Simulation summary

r²SCAN on r²SCAN+rVV10 geometries gives a surface Si atom (bonded to 3 N, and to F of the adsorbate; 0.3 Å below the adsorbate-free surface's top heavy atom) beside intact adsorbed CHF3 on beta-Si₃N₄ (0001) (clean surface) (surface coverage 0.67 nm⁻²) (remark: the surface is metastable, as it has a lower form; at best metastable, as a reacted form is lower) a Bader atomic charge q(Si) in the electronic ground state of 3.06 e and a Bader charge on Si in the core-hole state, including the charge of the hole of 3.00 e.